1. Zr3Pt2CuIn2Sb (I-4m2), temperature: 300, doping: 20: r²SCAN complexity factor with 10²⁰ electrons per cm³ at 300 K 1.6, ratio of the best axis's peak power factor with electrons at 300 K to the worst axis's at that doping 10.7, complexity factor with 10²⁰ holes per cm³ at 300 K 1.8, ratio of the best axis's peak power factor with holes at 300 K to the worst axis's at that doping 1.9
2. Zr2N2Po (P21/m), temperature: 300, doping: 20: r²SCAN complexity factor with 10²⁰ electrons per cm³ at 300 K 4.7, ratio of the best axis's peak power factor with electrons at 300 K to the worst axis's at that doping 5.5, complexity factor with 10²⁰ holes per cm³ at 300 K 1.9, ratio of the best axis's peak power factor with holes at 300 K to the worst axis's at that doping 23.2, two-signed Seebeck coefficient at 300 K -45 μV/K
3. K₃Cu₃W₂S₇ (P2₁), temperature: 300, doping: 20: r²SCAN complexity factor with 10²⁰ electrons per cm³ at 300 K 2.7, ratio of the best axis's peak power factor with electrons at 300 K to the worst axis's at that doping 205.8, complexity factor with 10²⁰ holes per cm³ at 300 K 4.0, ratio of the best axis's peak power factor with holes at 300 K to the worst axis's at that doping 1000, two-signed Seebeck coefficient at 300 K 0.0 μV/K
4. ThTe₄ (P4/nbm), temperature: 300, doping: 20: r²SCAN complexity factor with 10²⁰ electrons per cm³ at 300 K 17.3, ratio of the best axis's peak power factor with electrons at 300 K to the worst axis's at that doping 23.5, complexity factor with 10²⁰ holes per cm³ at 300 K 1.0, ratio of the best axis's peak power factor with holes at 300 K to the worst axis's at that doping 3.3